Simulation summary

polar o-Hf0.5Zr0.5O2 with 3.12% of the cations replaced by Mg and 1.56% of the O sites left vacant as compensation ((111) film at +2% biaxial strain, one quasi-random Zr16Hf15MgO63 cell) was studied in PBEsol (remark: not checked against measurements), where its mean static permittivity (at fixed strain) equals 27.0, its static permittivity normal to the film (at fixed strain) equals 25.7, its mean optical permittivity equals 5.24, its static permittivity along the long axis a (at fixed strain) equals 22.4, its static permittivity along b (at fixed strain) equals 29.5 and its static permittivity along the polar axis c (at fixed strain) equals 29.2. the gas-phase ligand exchange Ir(acac)(CO)2 + SiH(CH3)3 → IrH(CO)2 + Si(CH3)3(OC(CH3)(CHC(CH3)(O))) (acac: acetylacetonate) was studied in PBE0-D3(BJ)//ωB97X-D3(BJ) (remark: not checked against measurements), where its transition-state enthalpy at 298 K (relative to the separated reactants, singlet path, step 2 of 2) equals 100.9 kJ/mol. Within transition-state theory on rev-vdW-DF2//r²SCAN+rVV10, the reaction Ga(CH3)3(g) → Ga(CH3)2* + CH3* (dissociative adsorption) at two atoms of one trimer (bare As and bare As) on clean GaAs(111)B-2×2 (1.66 nm² cell) (remark: r2SCAN+rVV10 missed its lab check on barriers) is found to have a log10 of the rate of crossing the barrier in s⁻¹ (from the gas at 1 Torr, per free site, 400 °C) of -6.4, a log10 of the rate of crossing the barrier in s⁻¹ (from the gas at 1 Torr, per free site, 550 °C) of -5.1, a log10 of the rate of crossing the barrier in s⁻¹ (from the gas at 1 Torr, per free site, 700 °C) of -4.2, a log10 of the rate constant of crossing the barrier in s⁻¹ (from the adsorbed state, 400 °C) of 2.7, a log10 of the rate constant of crossing the barrier in s⁻¹ (from the adsorbed state, 550 °C) of 4.4 and a log10 of the rate constant of crossing the barrier in s⁻¹ (from the adsorbed state, 700 °C) of 5.7. the gas-phase dissociative electron attachment e⁻ + ZnEt(NHtBu) → ZnEt + NHtBu⁻ was studied in B2GP-PLYP-D3(BJ)//ωB97X-D3(BJ) (remark: not checked against measurements), where its thermochemical threshold energy at 0 K equals 2.60 eV. Within B2GP-PLYP-D3(BJ)//ωB97X-D3(BJ), the gas-phase dissociative electron attachment e⁻ + Si(NEt2)(OMe)3 → Si(OMe)3 + NEt2⁻ (remark: not checked against measurements) is found to have a thermochemical threshold energy at 0 K of 3.67 eV. thermal ALD of TiSi2 on Si-terminated C54-TiSi2(111) from Ti(N(CH3)2)3Cp, then SiH3Cl (doses: 10 Pa for 2 s then 100 Pa for 10 s, with 5 s purges) was studied in a mean-field microkinetic model on RPBE//rev-vdW-DF2 (worse than guessing on published processes) (remark: this model missed its lab check; the model has no sink for the precursor's carbon, so any that stays limits growth; saturation is unsure, as dense layers rebuild the surface; no growth of TiSi2; that may be false, as this functional puts deposition too far uphill), where its net Si growth per cycle (100 °C) equals 0.00 atoms/nm², its net Ti growth per cycle (100 °C) equals 0.00 atoms/nm², its net Si growth per cycle (200 °C) equals 0.00 atoms/nm², its net Ti growth per cycle (200 °C) equals 0.00 atoms/nm², its net Si growth per cycle (300 °C) equals 0.00 atoms/nm² and its net Ti growth per cycle (300 °C) equals 0.00 atoms/nm². Within ωB97M-V//PBE0-D3(BJ), the gas-phase reaction BMe2(NHiPr) → BMe2(NH2) + propene (remark: not checked against measurements) is found to have an activation enthalpy at 298 K (one step) of 349.2 kJ/mol, a Gibbs energy of activation at 298 K and 1 bar (one step) of 345 kJ/mol, a Gibbs energy of activation at 500 K and 1 bar (one step) of 343 kJ/mol and a Gibbs energy of activation at 700 K and 1 bar (one step) of 340 kJ/mol. (111)-oriented polar orthorhombic ZrO2 (space group Pca2_1) between short-circuited nitrogen-terminated MoN(0001) electrodes (6 cation planes thick, NiAs-type MoN strained to fit the film, abrupt single-domain model, polarization counted from cubic fluorite) was studied in PBEsol with a finer k-mesh on r²SCAN+rVV10 geometries (remark: the same calculation in HSE06 missed its lab check; an electrode reconstructed; the film became distorted at an interface), where its electron barrier (interface that the polarization points away from) equals 2.51 eV, its electron barrier (interface that the polarization points toward) equals 2.26 eV, its hole barrier (interface that the polarization points away from) equals 1.34 eV and its hole barrier (interface that the polarization points toward) equals 1.59 eV. an O vacancy in amorphous In-Ga-Zn oxide (In:Ga:Zn = 4:2:3) (168-atom sample no. 3) was studied in HSE06 (remark: a learned potential made the glass; not checked against measurements; corrected for the glass's own relaxation), where its long-range migration barrier from the deepest site (charge +2) equals 1.63 eV. Within r²SCAN-D4/SMD//B3LYP-D4, the aqueous reaction in which water, with the help of ethane-1,2-diamine, splits the Si–O bond of Si(CH3)(OH)2–OSiH3 (a cluster model of a low-dielectric-constant organosilicate) (3 further explicit waters, etchant at 1 mol/L, associative path) (remark: this method missed its lab check) is found to have a Gibbs energy of the reactant complex relative to the separated reactants (25 °C) of -6.0 kJ/mol, a Gibbs energy of the first transition state relative to the separated reactants (Si-O forms and 2 H transfers, 25 °C) of 44.2 kJ/mol, a Gibbs energy of the intermediate relative to the separated reactants (adduct, 25 °C) of 39.7 kJ/mol, a Gibbs energy of the second transition state relative to the separated reactants (Si-O breaks, 25 °C) of 55.7 kJ/mol and a Gibbs energy of the product complex relative to the separated reactants (25 °C) of -4.1 kJ/mol. An O atom (bonded to 1 In and 3 Zn; 2.92 Å from the defect) at an O vacancy (charge +2; the missing O was bonded to 1 In, 1 Ga and 1 Zn; nearest metals Zn at 2.4 Å, In at 2.5 Å, Ga at 2.7 Å, Zn at 3.0 Å and In at 3.2 Å) in low-density amorphous InGaZnO4 (5.53 g/cm³) was studied in HSE06 on r²SCAN geometries (remark: such values missed their lab check; a learned potential made the glass), where its quadrupole coupling C_Q of ¹⁷O equals 2.93 MHz. Within r²SCAN+rVV10//rev-vdW-DF2, breakdown of AlH2(CH3) already adsorbed on Al/Co-terminated CoAl(110) into AlH2* and CH3* (remark: this method puts whole depositions too far uphill; the slab's lower magnetic state isn't used) is found to have a reaction energy (each species adsorbed separately) of 0.59 eV. Within r²SCAN + defect scattering theory, off-center O on Nb's site in Nb3Al in Pm-3n (remark: not checked against measurements; the lattice has imaginary phonons in one or more functionals; may not be converged with the cell's size; may depend on the cell's size) is found to have a residual resistivity in the dilute limit of 54.5 μΩ cm per at.%. Ru in place of one Si atom 2.1 Å below the Ru/Si-terminated CsCl-type RuSi(110) surface was studied in rev-vdW-DF2 (remark: this method missed its lab check on pure metals), where its substitution energy (Ru taken from solid Ru, Si returned to solid Si) equals 2.57 eV and its segregation energy (from the like site 4.2 Å deep, negative if this site is favored) equals -0.33 eV. Ni on N's site in ZrN in Fm-3m (rich limits set by the pure elements or spontaneous vacancies, ignoring other compounds) was studied in r2SCAN (remark: not checked against measurements), where its solution energy (Zr-rich, Ni from bulk Ni) equals 1.37 eV and its solution energy (N-rich, Ni from bulk Ni) equals 3.58 eV. gaseous RuO(dmbd)(CO)2 (dmbd: 2,3-dimethylbutadiene) was studied in ωB97M-V//ωB97X-D3(BJ), where its ground-state spin multiplicity equals 1.